First-principles data

formula, space group, method, result
intermetallic Ag2Au2Zn, C2/c, DFT-r2SCAN, mean Ag Bader volume 16.1 Å^3; mean Au Bader volume 19.6 Å^3; mean Zn Bader volume 12.5 Å^3
AsTe2, C2/m, r²SCAN+rVV10, mean As Bader volume 21.4 Å^3; mean Te Bader volume 33.5 Å^3